CdAlSbTe (Pmm2) by HSE06+D3 -> calculated smallest valence-to-conduction band separation at the same k-point 1.07 eV, calculated Eg^SOC 0.90 eV, ρ_calc 5.27 g/cm3, energy above the convex hull of competing phases 70 meV per atom